Within LDA, monoclinic RuO4 (space group C2/c, no. 15) (+1.5% (100) biaxial strain, out-of-plane dimension fixed) (remark: doubtful) is found to have a hole mass (harmonic mean over directions) of 1.974 m_e. monoclinic ordered Rb0.5Li0.5F (space group C2/c, no. 15) (uniaxial [100] strain of -1%) was studied in PBEsol (remark: doubtful), where its hole mass (harmonic mean over directions) equals 8.059 m_e. Within PBE, trigonal GaScInN3 (space group P3m1, no. 156) is found to have a hole mass (harmonic mean over directions) of 0.655 m_e, a shear modulus (Hill average) of 91.61 GPa, a Young's modulus (Hill average) of 235.8 GPa, an elastic constant C11 of 342.1 GPa and an elastic constant C12 of 129.5 GPa. A-type Y2O3 (biaxially strained by -0.5% in the (0001) plane) was studied in revPBE, where its hole mass (harmonic mean over directions) equals 0.919 m_e, its energy relative to the unstrained cell equals 0.713 meV/atom and its mean in-plane stress, positive in tension equals -1.352 GPa. Within PBEsol, orthorhombic YScAlN3 (space group Imm2, no. 44) (+2.4% strain along [001], no Poisson relaxation) is found to have a hole mass (harmonic mean over directions) of 0.386 m_e, an energy relative to the unstrained cell of 7.958 meV/atom and a uniaxial stress, positive in tension of 9.256 GPa. Within PBEsol, monoclinic Mg2ZnO3 (space group C2/m, no. 12) (biaxially strained by -3% in the (001) plane) (remark: doubtful) is found to have a hole mass (harmonic mean over directions) of 1.465 m_e. tetragonal Ge2ZrTiO6 (space group I4mm, no. 107) was studied in WC, where its hole mass (harmonic mean over directions) equals 0.606 m_e. Within r2SCAN, monoclinic Mg3ZnCd2S3Se3 (space group Cm, no. 8) (uniaxial [010] strain of -1.5%) is found to have a hole mass (harmonic mean over directions) of 0.462 m_e, an energy relative to the unstrained cell of 1.058 meV/atom and a uniaxial stress, positive in tension of -0.869 GPa.